1. Mg3ZnO4 (space group Pm-3m), at 5 GPa: r²SCAN lowest optical phonon at the zone centre (negative if imaginary) 196.8 cm⁻¹, mean electronic relative permittivity 3.399
2. PtPdGeSi (space group P21/m), +1% (001) biaxial strain, out-of-plane dimension fixed: PET-OMat-S (machine-learned potential) energy relative to the unstrained cell 3.095 meV/atom, mean in-plane stress, positive in tension 3.033 GPa
3. barium tantalum niobium oxide (BaTaNb2O6) (space group Cm): GGA-PBEsol volume 13.8 Å³/atom
4. palladium nickel silicide (PdNi3Si4) (space group R3): LDA (remark: doubtful: it includes the strain energy of another functional's geometry) formation energy -0.41 eV/atom